First-principles data

At the DFT (r2SCAN) level, Si on In's site at the perfect screw dislocation in InP [F-43m] (Burgers vector 1/2⟨110⟩, line along ⟨110⟩, core structure: glide set, reconstructed with a double period, one defect per 16.7 Å of line) shows a nearest-neighbor distance of Si at the dislocation core, charge state +1 of 2.28 Å, a Löwdin charge on Si at the dislocation core in charge state +1 of 0.48 e, a separation between the most favourable binding site and the centre of the dislocation core in charge state +1 of 4.9 Å and an excess Voronoi volume, in the undecorated dislocation core, of the lowest-energy site for defect charge +1 of -2.7 %.

At the DFT (r2SCAN) level, Si on Ga's site at the P core of the Lomer edge dislocation in GaP [F-43m] (Burgers vector 1/2⟨110⟩, line along ⟨110⟩, glide plane (001), core structure: 5/7 ring, one defect per 15.4 Å of line) (remark: the crystal between the cell's cores is strongly sheared) shows a nearest-neighbour distance of Si in the bulk, charge state +1 of 2.29 Å and a net charge on the silicon atom from Löwdin population analysis, for the bulk defect with total charge +1 of 0.47 e.